Computed values

With rev-vdW-DF2//r²SCAN+rVV10, we obtain for H$_{2}$O on clean β-Si$_{3}$N$_{4}$(0001) (intact molecule, surface coverage 0.67 nm^-2) (remark: not checked against measurements; the search probably missed a loosely bound state; the surface is metastable, as it has a lower form; at best metastable, as a reacted form is lower in r2SCAN+rVV10) an adsorption energy (negative if bound) of 1.23 eV.
With HSE06-D3//r²SCAN+rVV10, we obtain for pyridine adsorbed on bare monoclinic HfO2(001) (intact molecule, surface coverage 0.95 nm^-2) (remark: the surface is metastable, as it has a lower form; a bond of the surface opens) an adsorption energy (negative if bound) of -2.26 eV.
With r²SCAN+rVV10, we obtain for PH$_{3}$ on mono-H-terminated Si(100)-(2×1), both dimer atoms carrying one H each (intact molecule, surface coverage 0.85 nm^-2) (remark: not checked against measurements) an adsorption energy (negative if bound) of -0.20 eV.
With vdW-DF2, we obtain for NH$_{2}$ adsorbate on the clean (111) surface of rhodium (intact molecule, surface coverage 1.01 nm^-2) (remark: the same calculation in r2SCAN+rVV10 missed its lab check) an adsorption energy (negative if bound) of -2.49 eV.
With RPA@PBEsol//r²SCAN+rVV10, we obtain for atomic O adsorbed on α-quartz SiO2(0001) with 9.7 geminal silanols per nm² (coverage of 0.70 × 10¹⁴ cm⁻²) (remark: not checked against measurements; at best metastable, as a reacted form is lower in r2SCAN+rVV10; a bond of the surface opens) an adsorption energy (negative if bound) of -0.73 eV.
Calculations on adsorption system of HF on hydroxylated ZrO$_{2}$($\bar{1}$11) (monoclinic phase), 4.5 bridging OH nm^-2 (intact molecule, surface coverage 0.75 nm^-2) with RPBE-D3//r²SCAN+rVV10 (remark: not checked against measurements; at best metastable, as a reacted form is lower in r2SCAN+rVV10) yield an adsorption energy (negative if bound) of -0.69 eV.
Calculations on Si(OEt)4 adsorbed on bare bixbyite Y2O3(111) (intact molecule, surface coverage 0.52 nm^-2) with ωB97M-V//r²SCAN+rVV10 (remark: not checked against measurements) yield an adsorption energy (negative if bound) of -3.16 eV.
Calculations on Si(OH)(OtBu)3 adsorbed on hydroxylated α-Al2O3(0001), with 15.3 bridging OH per nm² (intact molecule, surface coverage 0.73 nm^-2) with HSE06-D3//r²SCAN+rVV10 (remark: not checked against measurements) yield an adsorption energy (negative if bound) of -1.66 eV.
Calculations on CH$_{3}$NCH$_{2}$ adsorbate on the aluminum-terminated (001) face of θ-CuAl$_{2}$ with r²SCAN+rVV10//rev-vdW-DF2 (remark: the same calculation in rev-vdW-DF2 missed its lab check) yield an adsorption energy (negative if bound) of -2.67 eV and a formation energy (against CH4(g), NH3(g) and H2(g)) of 0.82 eV.
With r²SCAN+rVV10//rev-vdW-DF2, we obtain for Zn(C2H5)(acac) adsorbed on Mo(110) (acac: acetylacetonate) (remark: the same calculation in rev-vdW-DF2 missed its lab check; some starts fell apart, so it may be short-lived) an adsorption energy (negative if bound) of -3.96 eV and a formation energy (against Zn(s), CH4(g), H2O(g) and H2(g)) of 3.91 eV.
With r²SCAN+rVV10//rev-vdW-DF2, we obtain for cyclo[CH2CH2CH2CH2CH2CH2] adsorbed on W(110) (remark: the same calculation in rev-vdW-DF2 missed its lab check) an adsorption energy (negative if bound) of -0.77 eV and a formation energy (against CH4(g) and H2(g)) of 3.58 eV.
Calculations on InCl$_{3}$ adsorbed on the amorphous InGaZnO$_{4}$ surface carrying 6.9 OH per square nanometre (intact molecule, surface coverage 0.86 nm^-2) with r²SCAN+rVV10 (remark: not checked against measurements; partly dissociated, with a bond stretched by over 18%; one small patch, and a learned potential made the glass; counts from the monomer, though the vapour can be largely dimers; the surface is metastable, as it has a lower form; a bond of the surface opens) yield an adsorption energy (negative if bound) of -2.97 eV.
With vdW-DF2, we obtain for TiI4/TiN(100), clean surface (0.86 intact molecules per nm²) (remark: the same calculation in r2SCAN+rVV10 missed its lab check) an adsorption energy (negative if bound) of -2.98 eV.
With RPBE//rev-vdW-DF2, we obtain for Ru(tmm)(CO)3 adsorbed on Ru(10-11) (tmm: trimethylenemethane) (remark: the same calculation in rev-vdW-DF2 missed its lab check) an adsorption energy (negative if bound) of -1.70 eV and a formation energy (against Ru(s), CH4(g), H2O(g) and H2(g)) of 9.10 eV.
Calculations on C2H6 adsorbed on Si-terminated NiSi2(111) with r²SCAN+rVV10//rev-vdW-DF2 (remark: the same calculation in rev-vdW-DF2 missed its lab check) yield an adsorption energy (negative if bound) of -0.21 eV and a formation energy (against CH4(g) and H2(g)) of 0.59 eV.
Calculations on CH$_{3}$CHNCH$_{3}$ adsorbed on the Al/Sc-terminated Al$_{3}$Sc(111) surface with RPBE//rev-vdW-DF2 (remark: the same calculation in rev-vdW-DF2 missed its lab check) yield an adsorption energy (negative if bound) of -0.61 eV and a formation energy (against CH4(g), NH3(g) and H2(g)) of 3.19 eV.